First-principles data

Compound, Symmetry, System, Functional, Remark, Result
orthorhombic Ni₂InBi (1 0 0) surface, Pmn2₁, 4.0 Å film, GGA-PBEsol, -, mean density of states in a window of roughly ±0.2 eV centred on EF 0.798 states/eV per atom
face-centered cubic Au (0 0 1) surface, -, 8.2 Å film, GGA-PBEsol, -, mean density of states in a window of roughly ±0.2 eV centred on EF 0.283 states/eV per atom
L12 MnPt₃ (1 1 1) surface, Pm3̄m, 15.6 Å film, GGA-PBEsol, doubtful, mean density of states in a window of roughly ±0.2 eV centred on EF 0.876 states/eV per atom; near-EF spin polarization 12.27 %
monoclinic Ag₂CuSn (0 1 0) surface, P2₁/m, 4.5 Å film, r²SCAN, "doubtful: the k-mesh, or the interpolation on it, may be too coarse", mean density of states in a window of roughly ±0.2 eV centred on EF 0.418 states/eV per atom
AuGa2, -, "(111) film, about 14 Å thick", GGA-PBEsol, doubtful, mean density of states in a window of roughly ±0.2 eV centred on EF 0.346 states/eV per atom
orthorhombic In₂GaNAs₂, Imm2, -, PBE+D4, -, mean density of states in a window of roughly ±0.2 eV centred on EF 0.106 states/eV per atom
orthorhombic Ni₂GeSi (0 1 0) surface, Pmc2₁, 11.3 Å film, r2SCAN+rVV10, -, mean density of states in a window of roughly ±0.2 eV centred on EF 0.463 states/eV per atom
Pd2Au3Ag, C2/m, "(010) surface, 12.8 Å film", r2SCAN+rVV10, doubtful, mean density of states in a window of roughly ±0.2 eV centred on EF 0.370 states/eV per atom
monoclinic NbW₃S₈, Cm, "sheet, 2 layers", r2SCAN+D3(BJ), -, mean density of states in a window of roughly ±0.2 eV centred on EF 0.291 states/eV per atom
cubic CaCd₃ (1 1 1) surface, Pm3̄m, 10.5 Å film, revPBE, -, mean density of states in a window of roughly ±0.2 eV centred on EF 0.661 states/eV per atom
MnO, -, "(001) film, about 11 Å thick", GGA-PBEsol, not the ground state, mean density of states in a window of roughly ±0.2 eV centred on EF 0.330 states/eV per atom; near-EF spin polarization 37.92 %; largest local spin magnetic moment μ_spin 4.573 Bohr magnetons
RuNiAl2, P4/mmm, "(110) surface, 4.2 Å film", GGA-PBE, -, mean density of states in a window of roughly ±0.2 eV centred on EF 0.841 states/eV per atom
tetragonal Na₂Au (1 0 1) surface, I4/mcm, 10.9 Å film, GGA-PBEsol, -, mean density of states in a window of roughly ±0.2 eV centred on EF 0.315 states/eV per atom
orthorhombic WMoN₂ (1 0 0) surface, Pnnm, 9.8 Å film, PBE+rVV10L, -, mean density of states in a window of roughly ±0.2 eV centred on EF 0.466 states/eV per atom
In, I4/mmm, "(001) surface, 6.8 Å film", GGA-PBEsol, -, mean density of states in a window of roughly ±0.2 eV centred on EF 0.546 states/eV per atom
rhombohedral ZrTiC, R3m, -, GGA-PBEsol, -, mean density of states in a window of roughly ±0.2 eV centred on EF 0.528 states/eV per atom; Fermi velocity averaged over the Fermi surface 3.303 10⁵ m/s